Simulation summary

At the PBE+D3 level, cubic ordered Al0.75Ga0.25Sb (space group P-43m) shows a Voigt–Reuss–Hill shear modulus of 30.94 GPa, a Young's modulus (Voigt–Reuss–Hill average) of 77.80 GPa, a GaSb–AlSb mixing energy (F-43m endmembers as reference) of 2.599 meV/atom, an isotropic Poisson ratio (VRH) of 0.257, a HV (empirical estimate) of 4.673 GPa and a longitudinal acoustic velocity (polycrystalline average) of 4.619 km/s.
At the DFT-LDA level, the (11-20) surface of Al2AsSb (space group R3m) (6.3 Å film) (remark: doubtful: it includes the strain energy of another functional's geometry) shows a surface energy γ of 0.82 J m-2.
According to DFT (PBE), the (11-20) surface of LuAuGe (space group P63mc) (4.4 Å film) has an E_vac − EF of 4.17 eV.
According to revTPSS, CdHgTe2 (space group P-4m2) has a HgTe–CdTe mixing energy (F-43m endmembers as reference) of 4.894 meV/atom.
According to RPBE, monoclinic SnPbSi2Ge4 (space group Cm) has an E_form of 0.13 eV/atom.
According to HSE06@PBE, a half-Heusler NbRuSb(1 1 0) slab (space group F-43m) (8.7 Å slab) has a calculated band gap of 0.50 eV.
At the DFT (PBEsol) level, a tetragonal TaAl(1 1 0) slab (space group P4/mmm) (6.0 Å slab) shows a surface energy γ of 2.30 J m-2.
At the DFT (PBEsol) level, a neutral copper vacancy in tetragonal Mg3Cu2As2Te (space group P4/mmm) (32 atoms per supercell) shows a DOS within ~0.4 eV of EF of 0.319 states/eV per atom.
According to rVV10, a neutral tellurium vacancy in trigonal ordered WSe1.5Te0.5 (space group P-3m1) (36-atom simulation cell, with respect to the elemental phases) has a defect formation energy of 1.82 eV.
According to DFT (PBE), a (100)-oriented film of ZrO2 (roughly 10 Å in thickness, outermost O sites occupied by S) has an EA of 5.17 eV.
According to DFT (PBE), triclinic ordered Si0.5Ge1.5N2O (space group P1) has a polycrystalline transverse sound velocity of 4.066 km/s and an elastic-constant Debye temperature TD of 558.7 K.
Experiment gives GaSe (P63/mmc) a = 3.75 Å (β). According to PBE+D3(BJ), β-GaSe has a lattice constant a of 3.778 Å and a lattice parameter c of 15.98 Å.
According to MACE-MPA-0 (machine-learned potential), a rhombohedral CuNiSeTe(11-20) slab (space group R3m) (7.3 Å slab) has a surface energy γ of 0.10 J m-2.
According to DFT (PBEsol), a Rh(3 1 1) slab (4.6 Å slab) has a surface energy γ of 2.91 J m-2.
At the DFT-LDA level, trigonal ordered AlSe0.25S0.75 (space group P3m1) shows a calculated largest Eg near the Fermi energy of 1.173 eV and a calculated ε(lowest unoccupied) − ε(highest occupied) of 1.173 eV.
At the WC level, a neutral O vacancy (site 3 of 5) in K2TaNbO6 (space group Amm2) (30-atom cell) shows a largest on-site spin moment of 0.000 μ_B.
At the DFT (PBEsol) level, a trigonal GaAl2PAs2(11-20) slab (space group P3m1) (5.9 Å slab) shows an E_vac − E_VBM of 5.37 eV.
According to DFT-LDA, a sheet of MnZnBr4 (space group P2/m) (1 layer) has a largest on-site spin moment of 4.258 μ_B.
According to DFT (PBEsol), the (10-10) surface of wurtzite MgSe (space group P63mc) (14.6 Å film) has a surface energy γ of 0.47 J m-2.
At the DFT (PBEsol) level, Sb substituting for Mg (site 2 of 3) in Mg3Cd3SeTe5 (space group P3m1) (1 in 9) (remark: doubtful: the moment doesn't fit the electron count, so bands are partly filled on this k-mesh) shows a net μ_spin per cell of 0.779 μ_B and a largest on-site spin moment of 0.174 μ_B.
At the LAK level, TiTaSi2 (space group R-3m) shows a DOS within ~0.4 eV of EF of 0.506 states/eV per atom.
According to DFT (PBEsol), a (11-20)-oriented film of CoPdNi (roughly 8 Å in thickness, outermost Pd sites occupied by Pt) has a magnetization M of 0.99 μB/atom.
According to PET-OMAD-S (machine-learned potential), cubic Y3ScCu4 (space group Im-3m) (remark: doubtful: the cell and its end members may not have kept one structure) has an YCu–ScCu mixing energy (Pm-3m endmembers as reference) of 20.06 meV/atom.
At the PBE+D3(BJ) level, monoclinic ordered In0.5Ga0.5Se (space group Cm) shows an E_form of -0.51 eV/atom.